First-principles data

r²SCAN gives the Be17Ca12O29(110) surface [F-43m, #216] an adsorption energy of N2 by the try's functional of -0.74 eV.